Computed values

r2SCAN+D4 gives Ga substituting for Si (site 1 of 2) in two-layer pseudowollastonite (CaSiO3) (space group C2/c) (1 in 6) a net spin moment of the cell of 1 μB and a largest spin moment on one atom of 0.251 μB.
DFT (r2SCAN) predicts that P substituting for O (1-fold site) in alpha-V2O5 (space group Pmmn) (1 in 20) has a net spin moment of the cell of 5 μB.
BLYP+D3 gives neutral Te on the Br site in rhombohedral Sr2TeBr2 (space group No. 166) (periodic cell with 35 atoms) a net spin moment of the cell of 1 μB and a largest spin moment on one atom of 0.693 μB.
r2SCAN+D3(BJ) gives F substituting for O (site 2 of 3) in AgInSe2O8 (space group C2/m) (1 in 32) a net spin moment of the cell of 1 μB and a largest spin moment on one atom of 0.385 μB.